Simulation summary

| crystal | space group | system | functional | remark | magnetic moment [μB per atom] |
|---|---|---|---|---|---|
| FePb2TaO6 | Fm-3m, no. 225 | - | RPBE | - | 0.50 |
| MgCuO3 | R-3 | - | DFT-r2SCAN | - | 0.20 |
| face-centered cubic Co | - | (110)-oriented surface, 5.0 Å film | DFT-r2SCAN | - | 1.86 |
| O3-type NaCrS2 | R-3m | - | DFT-PBE | - | 0.75 |
| WMo2 | - | (001)-oriented slab, about 13 Å thick ({110} on the underlying cubic axes), with Co for the outermost Mo | DFT-PBEsol | doubtful | 0.34 |
| FeTaN2 | P-6m2, no. 187 | - | DFT-PBE | - | 0.75 |
| CrCl3 | - | sheet | MS2 | - | 0.75 |
| NiFe | P-6m2, no. 187 | (11-20)-oriented surface, 4.9 Å film | RPBE | - | 1.80 |